{"formula": "Co", "sg": "P63/mmc", "case": "under a constant hydrostatic pressure of 4 GPa, in tension along [0001], other stresses relaxed, stress and strain counted from the hydrostatic state", "xc": "PBEsol", "interatomic distance for the most elongated Co–Co neighbor pair under 0% tensile strain [angstrom]": 2.427, "interatomic distance for the most elongated Co–Co neighbor pair under 1% tensile strain [angstrom]": 2.441, "interatomic distance for the most elongated Co–Co neighbor pair under 2.5% tensile strain [angstrom]": 2.463, "interatomic distance for the most elongated Co–Co neighbor pair under 5% tensile strain [angstrom]": 2.500, "interatomic distance for the most elongated Co–Co neighbor pair under 7.5% tensile strain [angstrom]": 2.538, "interatomic distance for the most elongated Co–Co neighbor pair under 10% tensile strain [angstrom]": 2.577}